double perovskite NaLa2RuO6 by r2SCAN => stabilisation energy of spiral magnetic order with respect to the lowest-energy collinear order 0.9 meV per magnetic atom, spin-spiral twist rate q 200 ° per nm, spin-spiral period 18 Å, deviation from collinearity of the nearest mutually rotated spins in the spin spiral 59 °